1. HfTiS4 (P2/m): GGA-PBE (remark: doubtful: the gap is so narrow that the bands may be crossed or inverted) calculated band-gap energy 0.1 eV
2. D022 CrNi₃, (100) face, 6.9-Å-thick slab: GGA-PBE (remark: not the ground state; doubtful: it includes the strain energy of another functional's geometry) surface energy γ 2.4 J m-2
3. PbCdSe2 (Pmn21): PBE+D3(BJ) calculated lowest direct bandgap 1.042 eV
4. Cd₂SSe (#129), As_S, substituted fraction x = 1/8: r2SCAN+rVV10 energy of substitution 2.3 eV
5. HfTi₂TaSi₈ (#6), neutral V_Si (site 2 of 8), 24-site supercell: r²SCAN mean radial displacement of the defect's first coordination shell (positive outward) -0.053 angstrom, largest displacement of a host atom 0.338 angstrom
6. AlBNAs (#160), (112̄0) face, 9.8-Å-thick slab: GGA-PBEsol VBM depth below vacuum 4.7 eV
7. KO₄Br (#88): SevenNet-l3i5 (machine-learned potential) heat of formation -0.4 eV atom⁻¹; vs measured: KO4Br (Pnma): formation enthalpy -287.9 kJ/mol (298 K)
8. CaZnF₄ (#65), Ag_Ca, substituted fraction x = 1/4: LDA (remark: doubtful: it includes the strain energy of another functional's geometry) energy of substitution 9.2 eV